Computed values

InGa₂AsSb₂ (P3m1, trigonal), substitutional silicon on the gallium site (site 2 of 4), 1 in 12
functional: DFT (PBEsol)
calculated gap between filled and empty levels: 0.000 eV

Ge7Si5 (Pm), neutral Si interstitial, 24-atom cell
functional: optB86b-vdW
calculated gap between filled and empty levels: 0.000 eV

GeTe2 (I-4), Al substituting for Ge, 1 in 10
functional: DFT-LDA
calculated gap between filled and empty levels: 0.000 eV

CuZn₂P₂O₈ (P-1, triclinic), substitutional magnesium on the zinc site, 1 in 4
functional: HSE06 hybrid DFT
calculated gap between filled and empty levels: 3.983 eV
net spin moment of the cell: 2 μB
largest spin moment on one atom: 0.776 μB

Ta₂NbVN₄ (P-6m2, hexagonal), substitutional molybdenum on the vanadium site, 1 in 4
functional: HSE06 hybrid DFT
calculated gap between filled and empty levels: 0.000 eV

ordered In₀.₅Ga₀.₅Se₀.₁₂₅Te₀.₈₇₅ (Pm, monoclinic)
functional: rVV10
calculated gap between filled and empty levels: 0.000 eV

InGa4AlSb6 (P2)
functional: DFT (PBEsol)
calculated gap between filled and empty levels: 0.088 eV

ZnMoO4 (P2/c), H substituting for O (2-fold site), 1 in 16
functional: r2SCAN meta-GGA
calculated gap between filled and empty levels: 1.062 eV

GaAl₇N₇As (Pm, monoclinic), neutral interstitial aluminum, 32-atom cell
functional: HSE06 hybrid DFT
calculated gap between filled and empty levels: 0.000 eV

ordered In₀.₅Ga₀.₅P₀.₃₇₅As₀.₆₂₅ (P3m1, trigonal), substitutional selenium on the phosphorus site (next to 3 Ga and 1 In), 1 in 9
functional: r2SCAN meta-GGA
calculated gap between filled and empty levels: 0.000 eV
calculated widest gap near the Fermi level: 0.211 eV

MgCdZn2Te4 (Pm), As substituting for Te (next to 1 Cd, 2 Mg and 1 Zn), 6.25% As
functional: HSE06 hybrid DFT
remark: doubtful: the moment doesn't fit the electron count, so bands are partly filled on this k-mesh
calculated gap between filled and empty levels: 0.000 eV

RbNaPtF6 (P312), neutral H interstitial, 27-atom cell
functional: DFT-LDA
calculated gap between filled and empty levels: 0.840 eV

ordered NbAs₀.₁₂₅P₀.₈₇₅ (P1, triclinic), neutral niobium-site vacancy (site 1 of 5), 32-atom cell
functional: HSE06 hybrid DFT
calculated gap between filled and empty levels: 0.000 eV

Ga₃NAs₂ (C222₁, orthorhombic), substitutional germanium on the gallium site (next to 2 N), 1 in 12
functional: PBEsol+D3(BJ)
calculated gap between filled and empty levels: 0.000 eV

Cd₃Hg₃SeTe₅ (P3m1, trigonal), neutral cadmium-site vacancy (site 2 of 3), 36-atom cell
functional: DFT (PBEsol)
remark: doubtful: the moment doesn't fit the electron count, so bands are partly filled on this k-mesh
calculated gap between filled and empty levels: 0.000 eV

BiInSb₆Te₁₂ (P1, triclinic), substitutional tin on the antimony site (site 4 of 6), 1 in 12
functional: r2SCAN+D3(BJ)
calculated gap between filled and empty levels: 0.000 eV

HfZr2S4Se2 (P3m1), La substituting for Hf, 1 in 4
functional: rVV10
calculated gap between filled and empty levels: 0.000 eV

NiTeO2 (P1), neutral Ni vacancy (site 4 of 4), 32-atom cell
functional: DFT (PBEsol)
remark: doubtful: the moment doesn't fit the electron count, so bands are partly filled on this k-mesh
calculated gap between filled and empty levels: 0.000 eV

Li₄NpO₅ (I4/m, tetragonal), neutral hydrogen at an interstitial site, 30-atom cell
functional: HISS
calculated gap between filled and empty levels: 3.561 eV
net spin moment of the cell: 4 μB
largest spin moment on one atom: 1.697 μB

ZnAl₂O₄ spinel, substitutional vanadium on the zinc site, 1 in 8
functional: r2SCAN+D3(BJ)-ATM
remark: doubtful: the run may have ended in a false, metastable or unconverged electronic or spin state
calculated gap between filled and empty levels: 0.000 eV

GdAlO₃ perovskite, substitutional nickel on the aluminum site, 1 in 8
functional: HSE06 hybrid DFT
calculated gap between filled and empty levels: 2.534 eV
net spin moment of the cell: 57 μB
largest spin moment on one atom: 6.940 μB

SrSiO3 (Pm-3m), Rh substituting for Sr, 1 in 8
functional: TASK
calculated gap between filled and empty levels: 1.113 eV

RbFeGaF6 (P312)
functional: HSE06 hybrid DFT
calculated gap between filled and empty levels: 3.540 eV
largest spin moment on one atom: 3.635 μB

TiIrP (P31m, trigonal), substitutional carbon on the phosphorus site (9-fold site), 1 in 9
functional: DFT-LDA
calculated gap between filled and empty levels: 0.000 eV